Calculated properties

We ran r2SCAN on Ag$_2$CdSnTe$_4$ (silver cadmium tin telluride) in I-42m and found that its atomic volume is 34.0 Å³/atom.
We ran rev-vdW-DF2 on MgZrF6 in C2/m and found that its enthalpy of formation is -3.68 eV/atom.